Within HSE06 on r²SCAN geometries, a Zn atom (bonded to 4 O; 3.56 Å from the defect) at an O vacancy holding two H (charge 0; as two H on metals; the missing O was bonded to 1 In and 2 Ga; nearest metals Ga at 2.0 Å, Ga at 2.0 Å, In at 2.4 Å, Zn at 2.9 Å and Zn at 3.0 Å) in InGaZnO4 in the amorphous phase (remark: such values missed their lab check; a learned potential made the glass) is found to have a ⁶⁷Zn quadrupole coupling constant (C_Q) of 21.3 MHz.